Simulation summary

[HSE06] K2MgSiS4 (space group C2): theoretical direct gap E_g^dir = 4.30 eV
[HSE06] rhombohedral KBaLu(BO3)2 (space group R3m, no. 160): theoretical VBM–CBM gap = 5.9 eV